Computed values

compound; space group; system; theory; remark; computed bandgap energy [eV]
ZrPtSi; F-43m; (110) surface, 10.7 Å film; HSE06@PBE; doubtful: the step to a band edge, which was taken from another method's bands, may not hold here; 0.33